First-principles data

## SnZrHfSe6 (R-3)
r²SCAN+D3(BJ) results
average volume per atom: 25.9 A^3/atom

## Co3RuW2 (R-3m)
r2SCAN results
remark: doubtful: two programs disagree under PBEsol
largest on-site spin moment: 1.646 μB

## C6H8B2O4 (P-1), (010)-plane biaxial strain: +2.4%
evGW@r²SCAN results
calculated energy band gap: 6.58 eV

## PdHgIn4 (P4/mmm)
HSE06 results
calculated energy band gap: 0.00 eV

## TiHf4Se8Te2 (P3m1)
HSE06 results
calculated energy band gap: 0.00 eV

## Mg3CdS3Te (R3m)
N12 results
harmonic mean of the directional hole effective masses: 0.588 m_0
arithmetic mean of the Voigt and Reuss shear moduli: 18.15 GPa
E_VRH: 48.79 GPa
elastic tensor component C11: 81.08 GPa
elastic tensor component C12: 39.94 GPa

## Sn2Ga3IrScY2 (Amm2)
vdW-DF results
density of states within about 0.2 eV of the Fermi energy: 0.319 states/eV per atom

## Nb3KRb2O9 (P3m1)
HSE06 results
average volume per atom: 13.4 A^3/atom

## PdTi (P4/nmm)
HSE06 results
remark: doubtful: it includes the strain energy of another functional's geometry
formation energy: -0.60 eV/atom

## Ba2TiO4 (I4/mmm)
r2SCAN results
harmonic mean of the directional hole effective masses: 1.311 m_0

## Pd2TiO6 (P-31m), constrained to the ZrPd2O6 lattice
r2SCAN results
elastic tensor component C33: 195.7 GPa
elastic tensor component C44: 108.1 GPa
isotropic Poisson ratio (VRH): 0.244
aggregate compressional wave velocity VP: 6.925 km/s
transverse sound velocity vt of the polycrystalline aggregate: 4.027 km/s
θD from elastic constants: 592.3 K

## SnZn2Ir4Fe (P4/mmm)
r2SCAN results
density of states within about 0.2 eV of the Fermi energy: 0.189 states/eV per atom
spin polarization P close to the Fermi level: 21.03 %
largest on-site spin moment: 3.477 μB
orbital magnetic moment μL of the most magnetic species: 0.090 μB